Simulation summary

| crystal | space group | case | experimental value | method | remark | result |
|---|---|---|---|---|---|---|
| ZnTe(110) | - | 4.4 Å thick | ZnTe (zincblende, F-43m): electron affinity 3.53 eV (300 K) | PBEsol | - | electron affinity 3.17 eV |
| tetragonal Zr₂AgCuSi₄ | No. 115 | - | - | revPBE | doubtful | density of states within about 0.4 eV of the Fermi level 0.362 states/eV per atom |
| trigonal CdZnS₂(112̄0) | No. 156 | 7.9 Å thick | - | PBEsol | - | mean distance to the nearest neighbour 2.326 Å; distance between the film's outermost nuclei 6.535 Å; shortest distance between two atoms 2.243 Å |
| trigonal MgHgSeTe(112̄0) | No. 156 | 8.9 Å thick | - | HSEsol | - | ionization energy 6.28 eV |
| monoclinic Hf₂SSe₂Te | No. 8 | ultrathin sheet, 2-layer slab | - | PBE+D3(BJ) | - | mean distance to the nearest neighbour 2.638 Å; height between the outermost atoms 9.804 Å; mean spacing of the layers 6.302 Å |
| Li2AlBS4 | I-4 | - | - | PBEsol | - | volume 17.1 Å³/atom |
| W4SSe7 | Pm | neutral W vacancy (site 2 of 4), 24-atom cell | - | r2SCAN+rVV10 | - | calculated gap between filled and empty levels 0.160 eV |
| tetragonal Ga₄AlP₅(100) | No. 82 | 17.4 Å thick | - | PBE+D3 | - | electron affinity 3.31 eV |
| alpha-TiNI | Pmmn | sheet, 2 layers | - | PBE+D3(BJ) | - | cleavage energy 0.33 J/m2 |
| tetragonal Ca₄In₂N | No. 141 | V_In (q = 0), supercell of 28 atoms | - | PBEsol | - | density of states within about 0.4 eV of the Fermi level 0.388 states/eV per atom |
| YAlO3 | Pnma | neutral Al vacancy, 40-atom cell, from the pure elements | - | PBE | - | defect formation energy 11.75 eV |
| monoclinic Ni₂Cu₅ | No. 12 | - | - | MACE-MPA-0 (machine-learned potential) | - | volume 11.7 Å³/atom |